Calculated properties

## bare (110) face of tungsten, tetrakis(dimethylamido)hafnium adsorbed on a full inhibitor layer of (3-aminopropyl)triethoxysilane (bound by APTES → SiC7H18NO2* + C2H5O*; 1.3 per nm²), less one molecule per cell,, simulation cell cross-section 1.48 nm²
transition-state theory on optB88-vdW//r2SCAN+rVV10 results
remark: not checked against measurements; the inhibitors move aside, over an unknown barrier; with estimated vibrations
Arrhenius activation energy Ea,des for desorption of the intact molecule, T = 250 °C: 2.26 eV
log10 of the rate constant for non-dissociative desorption in s⁻¹ at 150 °C: -3.3
log10 of the rate constant for non-dissociative desorption in s⁻¹ at 250 °C: 1.9
log10 of the rate constant for non-dissociative desorption in s⁻¹ at 350 °C: 5.4

## a-HfO2 (6.7 OH/nm²), tetraisopropoxohafnium adsorbed on a full inhibitor layer of aniline (bound by aniline + OH* → C6H6N* + H2O; 4.2 per nm²), less one molecule per cell,, simulation cell cross-section 1.19 nm²
transition-state theory on r2SCAN+rVV10 results
remark: not checked against measurements; crowded by its periodic images; one patch of a glass that a learned potential made; with estimated vibrations
Arrhenius activation energy Ea,des for desorption of the intact molecule, T = 250 °C: 0.98 eV
log10 A (s⁻¹), molecular desorption, 250 °C: 19.9
log10 of the rate constant for non-dissociative desorption in s⁻¹ at 150 °C: 8.2
log10 of the rate constant for non-dissociative desorption in s⁻¹ at 250 °C: 10.4
log10 of the rate constant for non-dissociative desorption in s⁻¹ at 350 °C: 11.9

## SiOCH, modeled as methylated amorphous SiO2 with 2.8 Si-CH3 and 1.4 OH per nm², bis(cyclopentadienyl)nickel adsorbed on a full inhibitor layer of (dimethylamino)trimethylsilane (bound by SiMe3(NMe2) + H* → SiC3H9* + C2H7N; 0.7 per nm²), simulation cell cross-section 1.45 nm²
transition-state theory on r2SCAN+rVV10 results
remark: not checked against measurements; one patch of a glass that a learned potential made; the slab may have a lower form; with estimated vibrations
Arrhenius activation energy Ea,des for desorption of the intact molecule, T = 250 °C: 0.46 eV
log10 A (s⁻¹), molecular desorption, 250 °C: 16.2
log10 of the rate constant for non-dissociative desorption in s⁻¹ at 150 °C: 10.6
log10 of the rate constant for non-dissociative desorption in s⁻¹ at 250 °C: 11.7
log10 of the rate constant for non-dissociative desorption in s⁻¹ at 350 °C: 12.4

## bare TiN(100) surface, TiBr4 adsorbed on a full inhibitor layer of aniline (bound by aniline → C6H6N* + ½ H2; 4.5 per nm²), less one molecule per cell,, simulation cell cross-section 1.78 nm²
transition-state theory on r2SCAN+rVV10 results
remark: not checked against measurements; with estimated vibrations
Arrhenius activation energy Ea,des for desorption of the intact molecule, T = 400 °C: 0.52 eV
log10 A (s⁻¹), molecular desorption, 400 °C: 16.8
log10 of the rate constant for non-dissociative desorption in s⁻¹ at 250 °C: 11.8
log10 of the rate constant for non-dissociative desorption in s⁻¹ at 400 °C: 12.9